First-principles data

formula  space group  method  result  lab value
GaZn₂SbN₄  Pmn2₁  r2SCAN+D4  E_form -0.22 eV per atom  -
matlockite-type BiOI  -  HSE06  computed bandgap energy 2.34 eV  band gap 1.76 eV
rruffite (Ca₂Cu(AsO₄)₂·2H₂O)  -  r²SCAN  volume 10.7 Å³ per atom  -
TcCl₂F₂  I4̄2m  r²SCAN  min(E_non-FM) − E_FM -63 meV per magnetic atom  -
AgPt₄NiCa₄  Pmmm  r²SCAN  E_form -0.78 eV per atom  -
Ni₂FeO₄H  Pm  r2SCAN+U  E_form -1.28 eV per atom  -
GaCuLa₂O₆  P2₁/c  r²SCAN  E_form -2.58 eV per atom  -
YNi3Rh2Si3  Cmcm  r²SCAN  volume 14.3 Å³ per atom  -
MoCoF₆  R3̄  r2SCAN+U  volume 13.3 Å³ per atom  -
MnCrAsO6  P42nm  r2SCAN+U  E_form -1.83 eV per atom  -
orthorhombic perovskite CoCaO₃  -  r2SCAN+U  largest local moment 2.29 μ_B; magnetization 0.00 T; magnitude of the spin polarization at the Fermi level 0.0 %; min(E_non-FM) − E_FM -13 meV per magnetic atom  -
Lu₂O₂Te  I4/mmm  GGA-PBE  ρ_calc 9.17 g/cc; energy relative to the most stable decomposition products -49 meV/atom; E_coh 6.24 eV per atom  -